DFT results

With PBEsol ΔSCF on r2SCAN+rVV10 geometries, we obtain for a Cl atom (bonded to B, and to Mg of the surface; one of 3 alike) of intact adsorbed BCl3 on bare MgO(100) (coverage 0.71 per nm²) (remark: not checked against measurements; a bond of the surface opens) a Cl 2p3/2 binding energy minus that of Cl bonded to B in gaseous BCl3 of -3.05 eV.